Simulation summary

1. a-SiO$_2$ (1.4 free OH nm⁻²), etch step (*O)3Si(OH) + H2O(g) → (*O)2Si(OH)2 + *OH (H2O breaking the Si-O back bond, with a neighbouring group of the surface as the proton's relay), Si site with initial Si-O bond lengths of 1.62, 1.64, 1.64 and 1.66 Å, cleavage of the 1.64 Å bond, 1.45 nm² surface cell: transition-state theory on r²SCAN+rVV10 (remark: this method missed its lab check on barriers; a higher saddle may lie on the way; one patch of a glass that a learned potential made; one site of one small amorphous model; other bonds change too; the surface is metastable, as it has a lower form) log10 of the forward rate per vacant site (s⁻¹) from the gas at a reactant partial pressure of 1 Torr and 250 °C -8.7, log10 of the forward rate per vacant site (s⁻¹) from the gas at a reactant partial pressure of 1 Torr and 600 °C -4.8, log10 of the elementary-step rate constant in s⁻¹ from the adsorbed state at T = 25 °C -21.7, log10 of the elementary-step rate constant in s⁻¹ from the adsorbed state at T = 250 °C -7.3, log10 of the elementary-step rate constant in s⁻¹ from the adsorbed state at T = 600 °C 0.3
2. Si(111) terminated with one H per outermost Si atom, etch step (*Si)SiF3 + H2O(g) → *SiH + SiF3(OH)(g) (H2O breaking the last Si-Si back bond), simulation cell with a 1.15 nm² cross-section parallel to the surface: transition-state theory on rev-vdW-DF2//r²SCAN+rVV10 (remark: r2SCAN+rVV10 missed its lab check on barriers) base-10 logarithm of the forward rate per unoccupied site in s⁻¹, from the gas at 1 Torr, 25 °C -18.4, base-10 logarithm of the forward rate per unoccupied site in s⁻¹, from the gas at 1 Torr, 250 °C -9.5, base-10 logarithm of the forward rate per unoccupied site in s⁻¹, from the gas at 1 Torr, 600 °C -4.6, log10 k$_{ads}$→TS (s⁻¹) at 25 °C, adsorbed state as reactant -11.5